Simulation summary

Q: What does DFT-r2SCAN give for an unsupported 2.98-nm-thick nanosheet with (001) faces, made of orthorhombic Si2Ti (Fddd) (cell axes a, b, c in order of increasing length, atomic layers: 14, adsorbate: ordered atomic F on the top side, areal density: 5.1 atoms/nm²) (remark: not checked against measurements)?
A: The adsorption energy per F atom relative to ½ F2 (negative = bound, no ZPE) is -4.66 eV.

Q: What does TASK on r²SCAN geometries give for α-Ga2O3 (R-3c) with F on 1.04% of the O sites (6.5×10²⁰ cm⁻³) (periodic array of neutral dopants, at the undoped r2SCAN lattice, no spin-orbit coupling) (remark: not checked against measurements)?
A: The Fermi energy E_F above the conduction-band minimum (CBM) is 0.822 eV.

Q: What does DD-r²SCAN give for a complex of silicon-site vanadium and silicon-site gallium in 4H-CSi (P63mc) (lowest-energy structure taken separately for each charge) (remark: not checked against measurements)?
A: The (0/−) acceptor level above the valence band is 1.71 eV, the linear pressure coefficient of ε(0/-1) − E_VBM is 14 meV/GPa and the ∂(E_CBM − ε(0/-1))/∂P is -11 meV/GPa.

Q: What does HSE06+D3(BJ) give for a onefold-coordinated O atom bonded to a single Si near the interface of amorphous SiO2 on monolayer MoS2 (within non-crystalline SiO2, 0.7 Å from interface no. 2) (remark: one site in one model; includes a wider rearrangement of the stack; the defect moves or rebonds away from this site; this method missed its lab check)?
A: The energy separation from the monolayer MoS2 VBM up to the (+1/-1) transition level is 0.91 eV.

Q: What does HISS give for a Si vacancy near the interface of Al2O3 on Si(001) (8.6 Å into the Si from interface 2, the lower (001) face of Si against Al2O3, at a site bonded to 4 Si) (remark: one site in one model; one charge is only metastable; a nearby site is lower; a lower state of another sort isn't counted; the same calculation in HSE06 missed its lab check)?
A: The +2/+1 trap level above the silicon valence band edge is -0.10 eV.

Q: What does transition-state theory with Eckart tunneling on PW6B95-D3(BJ)//ωB97X-D3(BJ) give for the reaction of Ti(OH)3Br with H2O to form Ti(OH)4 and HBr in the gas phase (remark: the same calculation in ωB97M-V missed its lab check on rates)?
A: The log₁₀[k_∞(100 °C)/(cm³ molec⁻¹ s⁻¹)] is -17.0, the log₁₀[k_∞(200 °C)/(cm³ molec⁻¹ s⁻¹)] is -16.3, the log₁₀[k_∞(300 °C)/(cm³ molec⁻¹ s⁻¹)] is -15.9 and the log₁₀[k_∞(400 °C)/(cm³ molec⁻¹ s⁻¹)] is -15.5.

Q: What does RPBE on rescaled r²SCAN geometries give for S bound to the Al vacancy in tetragonal Al3Ru2 (I4/mmm) (lowest-energy Al site, S coordinated by 4 Ru and 5 Al, vacancy formation energy included, S referenced to S2 gas and Al to the pure element) (remark: not checked against measurements)?
A: The energy of solution ΔE_sol (ZPE not included) is 0.35 eV and the zero-point-corrected dissolution energy (zero-point term from r²SCAN) is 0.39 eV.

Q: What does r²SCAN+rVV10 give for a neutral N atom on Si's site in clean silicon (111) surface with a 2×2 array of adatoms (1.54 nm² slab cell) (remark: includes a rearrangement of the surface)?
A: The mean length of the N atom's bonds to the host (in an adatom's place) is 1.78 Å, the mean length of the N atom's bonds to the host (in the top atomic layer (a site that bears an adatom)) is 1.82 Å, the mean N–host bond length, layer 1, threefold site is 1.83 Å, the mean N–host bond distance with N in the 2nd atomic layer is 1.92 Å and the average bond length between N in the third atomic layer and its host neighbors is 1.97 Å.